Computed values

| Crystal | Space group | Case | Theory | Result |
|---|---|---|---|---|
| orthorhombic Y₂TiO₅ | Pnma | - | G₀W₀@r2SCAN | fast impact-ionisation onset E_onset (electrons, G0W0) 9.41 eV; calculated G₀W₀ QP energy gap taken as input to the ionization rates 5.78 eV; fast impact ionisation onset E_onset for holes (G₀W₀) 15.7 eV; G_0W_0 lifetime τe at E − E_CBM = 15 eV 1.06 fs |
| orthorhombic Sr₂GeSe₄ | Ama2 | temperature: 300 | hybrid DFT (HSE06) | phonon thermal conductivity along c at 300 K from Boltzmann transport calculations with the HSE06 hybrid functional 0.45 W m-1 K-1 |
| tetragonal Ga₂SbP(110) | P4̄m2 | - | DFT (r2SCAN) | surface energy σ 0.77 J/m² |
| A15 V3Si | Pm-3n | - | r2SCAN, with independent particles | film k at 365 nm 3.57; refractive index n of the film at 365 nm 2.60 |